First-principles data

compound, space group, theory, remark, result
tetragonal protactinium nickel silicide PaNi2Si2, I4/mmm, r2SCAN meta-GGA, -, ΔH_f -0.8 eV/atom
"ZnTe, doped with 10^18.3 cm⁻³ As, grown at 900 °C with anion share 0.25", -, HSE (33% exact exchange) defect energies in mass action, -, decimal logarithm of the hole number density per cubic centimetre 18.12; log10(compensating charge concentration [cm^-3]) 15.06; supersaturation (μ − μ_sat) -0.607 eV
2:1 mixed CN/CF3 monolayer on −2% strained Si(111), -, HSE06 hybrid DFT, -, E_vac − E_VBM 8.59 eV; E_ea 7.68 eV
Au3Pd/Pd/Ag(111) system at a strain of +2% and a temperature of 150 °C, -, VASP (RPBE), -, minimum site-exchange energy with the second layer 0.18 eV; adsorption energy of CO -1.24 eV; stretching frequency ν(M–CO) at the on-top site 430 cm-1; C–O stretch frequency of on-top CO 2063 cm-1
Ca incorporated in a 10-nanometer Ga24In12N36 film, -, "HSE06 with charge correction, with the valence edge from PBE+U shifted to HSE06", -, transition level referenced to the VBM 0.4990 eV
monoclinic Tb-Th-Ni compound Tb2ThNi2, C2/m, r2SCAN meta-GGA, 4f moments left out, magnetic moment 0.1 μ_B/atom
monoclinic thallium calcium oxide Tl2Ca3O6, C2/m, r2SCAN meta-GGA, -, ΔH_f -2.1 eV/atom
elemental silver (Ag), -, r2SCAN meta-GGA, -, ΔH_f 0.0 eV/atom